Calculated properties

MoYLu3La2Sb2(010) slab in Amm2, No. 38
functional: DFT (r2SCAN)
surface energy: 0.86 J/m2

La6O8(O2) in C2/m, (201) surface
functional: DFT (r2SCAN)
surface energy: 0.87 J/m2

SnY3N(10-10) slab in P63/mmc, No. 194
functional: DFT (r2SCAN)
surface energy: 0.86 J/m2

CaPoO3(010) slab in Pna21, No. 33
functional: DFT (r2SCAN)
surface energy: 0.82 J/m2

Sc3RhO6 in R-3, (21-31) surface
functional: DFT (r2SCAN)
remark: may be polar
surface energy: 1.60 J/m2

Mg2LiAsI2(01-12) slab in P-3m1, No. 164
functional: r2SCAN+rVV10
surface energy: 0.38 J/m2

GaTi3N(100) slab in Pm-3m, No. 221
functional: DFT (r2SCAN)
surface energy: 1.66 J/m2

In8Bi in P-31m, (2-1-11) surface
functional: r2SCAN+rVV10
surface energy: 0.45 J/m2

Pd5Pb3 in C2/c, (31-3) surface
functional: DFT (r2SCAN)
surface energy: 0.90 J/m2

α-bismuth pyrostannate(11-2) slab in Cc, No. 9
functional: DFT (r2SCAN)
remark: perhaps lowered by a distortion
surface energy: 1.16 J/m2

Sc17TaMo2TcO36 in P1, (001) surface
functional: DFT (r2SCAN)
surface energy: 0.85 J/m2

Nb4Ta4SnO21(100) slab in P2/c, No. 13, another cut
functional: DFT (r2SCAN)
surface energy: 0.98 J/m2

BaPd4Al2Si2 in P4/mmm, (101) surface
functional: DFT (r2SCAN)
surface energy: 1.11 J/m2

In18GeSb6S35(101) slab in Pm, No. 6
functional: DFT (r2SCAN)
surface energy: 0.15 J/m2

PtRe(10-10) slab in P-6m2, No. 187
functional: DFT (r2SCAN)
surface energy: 2.49 J/m2

NaRb2(21-30) slab in P63/mmc, No. 194
functional: r2SCAN+rVV10
surface energy: 0.10 J/m2

CoFeHf(011) slab in Imma, No. 74
functional: DFT (r2SCAN)
surface energy: 2.54 J/m2

BeZrSi(10-11) slab in P63/mmc, No. 194
functional: DFT (r2SCAN)
surface energy: 2.34 J/m2

Zr4Ni4SnGe3 in P-43m, (310) surface, no spin
functional: r2SCAN+rVV10
remark: may be polar
surface energy: 2.47 J/m2

half-Heusler SnCoNb(100) slab, no spin
functional: DFT (r2SCAN)
surface energy: 2.44 J/m2

AuCsTe(0001) slab in R-3, No. 148
functional: r2SCAN+rVV10
surface energy: 0.21 J/m2

ZnAu5(151) slab in Cmmm, No. 65
functional: DFT (r2SCAN)
surface energy: 0.90 J/m2

BeWN2 in P63mc, (10-10) surface
functional: DFT (r2SCAN)
surface energy: 2.49 J/m2

CdZnIn4Se4S4 in Pm, (001) surface
functional: r2SCAN+rVV10
surface energy: 0.18 J/m2